First-principles data

α-cristobalite SiO$_2$ (101) with silanol number α$_{OH}$ = 4.9 nm⁻² (single silanols), adsorbed product of the step O-H* + V(NMe2)4 → O-V(NMe2)3* + HNMe2, coverage = 0.61/nm2 / r²SCAN on r²SCAN+rVV10 geometries (remark: the product may have lower forms) / vacuum level (VL) shift due to the adsorbate, referenced to the adsorbate-free surface -0.71 eV
amorphous HfO$_2$ bearing 6.7 OH groups per square nanometer, intact adsorbed SiH2, coverage = 0.84/nm2 / r²SCAN on r²SCAN+rVV10 geometries (remark: one small patch, and a learned potential made the glass; at best metastable, as a reacted form is lower; a bond of the surface opens) / vacuum level (VL) shift due to the adsorbate, referenced to the adsorbate-free surface 0.11 eV
amorphous Al2O3 with 7.2 OH per nm², intact adsorbed tricarbonyl(1,3-cyclohexadiene)ruthenium, coverage 0.90 per nm² / r²SCAN on r²SCAN+rVV10 geometries (remark: one small patch, and a learned potential made the glass; the surface is metastable, as it has a lower form) / vacuum level (VL) shift due to the adsorbate, referenced to the adsorbate-free surface -0.45 eV
chlorine-passivated Si(100)-2×1 surface with a single Cl on every dimer atom, reacted Al(NMe2)3 (turned into C6H18AlClN3 (with Cl from the slab, on Si)), coverage = 0.85/nm2 / r²SCAN on r²SCAN+rVV10 geometries (remark: other products may be lower) / vacuum level (VL) shift due to the adsorbate, referenced to the adsorbate-free surface -0.05 eV
hydroxylated wz-ZnO(0001) (5.6 μ-OH nm⁻²), reacted TaCl5 (split into Cl4Ta (on O and Zn) and Cl (on Zn)), coverage = 0.92/nm2 / r²SCAN on r²SCAN+rVV10 geometries (remark: the slab has an unscreened polarization field; other products may be lower) / vacuum level (VL) shift due to the adsorbate, referenced to the adsorbate-free surface 2.78 eV
hydrogen-passivated Ge(100)-2×1 surface with a single H on every dimer atom, adsorbed product of the step Ge-H* + InMe3 → Ge-InMe2* + CH4, coverage = 0.78/nm2 / r²SCAN on r²SCAN+rVV10 geometries (remark: the product may have lower forms) / vacuum level (VL) shift due to the adsorbate, referenced to the adsorbate-free surface -0.33 eV
bare GaN(10-10) surface, reacted H2O (split into OH (on Ga) and H (on N)), coverage = 1.01/nm2 / r²SCAN on r²SCAN+rVV10 geometries (remark: other products may be lower) / vacuum level (VL) shift due to the adsorbate, referenced to the adsorbate-free surface 0.30 eV
hydroxylated monoclinic ZrO$_2$(-111) surface (4.5 bridging OH/nm²), intact adsorbed InMe3, coverage = 0.75/nm2 / r²SCAN on r²SCAN+rVV10 geometries (remark: a bond of the surface opens) / vacuum level (VL) shift due to the adsorbate, referenced to the adsorbate-free surface 0.29 eV
(OH + H)/Si$_{0.5}$Ge$_{0.5}$(100) (Si–OH and Ge–H on each dimer, alternate sides of the row), intact adsorbed HfCl4, coverage = 0.82/nm2 / r²SCAN on r²SCAN+rVV10 geometries (remark: one random arrangement of the alloy) / vacuum level (VL) shift due to the adsorbate, referenced to the adsorbate-free surface 0.79 eV
clean (11-20) surface of the 4H polytype of SiC, reacted PH3 (split into PH2 (on C) and H (on Si)), coverage = 0.93/nm2 / r²SCAN on r²SCAN+rVV10 geometries (remark: other products may be lower) / vacuum level (VL) shift due to the adsorbate, referenced to the adsorbate-free surface -0.53 eV